DFT results

Al2CaO4 [P2_1/m, #11], nickel-on-calcium substitution, 1 out of 4 by HISS => computed maximum bandgap in the neighbourhood of the Fermi energy 5.501 eV, computed HOMO-LUMO gap 5.501 eV, total magnetization of the cell 2 μB, maximum site-projected spin moment 1.754 μB
InGa3As2Sb2 [Cmm2], neutral In-on-Ga antisite (site 2 of 2), 32-atom cell by PBE0-1/3 => computed maximum bandgap in the neighbourhood of the Fermi energy 1.410 eV, computed HOMO-LUMO gap 1.410 eV
(110) AgBaSbSe3 surface [P2_1/m, #11], 11.3 Å slab by DFT-HSE06 (remark: doubtful: it includes the strain energy of another functional's geometry) => specific surface energy 0.32 J m-2
MnS2, iron-on-manganese substitution in a sheet, doped with 25% iron by DFT-r2SCAN => vertical distance between the top and bottom atoms 2.642 Å, average nearest-neighbor distance at the 6-coordinate dopant site 2.306 Å, ΔA_atom/A_atom -1.881 %